Crystal	Symmetry	Case	Functional	Remark	Result
monoclinic ordered Cd0.25Zn0.75O	Cm	+2% [100] uniaxial strain	PBE	-	distance from Zn to its farthest first-shell neighbor 2.065 Å; mean transverse strain ε_trans -0.741 %
Ta2Nb2CN3	P-6m2	-	SevenNet-l3i5 (machine-learned potential)	without LO-TO splitting	ω_max(Γ) 601 cm^-1
orthorhombic Mg2Hg2STe3	Pmm2	-	PBEsol	-	ΔHf -0.53 eV per atom
hexagonal BaSrMn2O6	P-6m2	-1.2% [1-100] uniaxial strain	PBE	not the ground state; doubtful: the gap is so narrow that the bands may be inverted	hole conductivity effective mass (directional harmonic mean) 3.043 m₀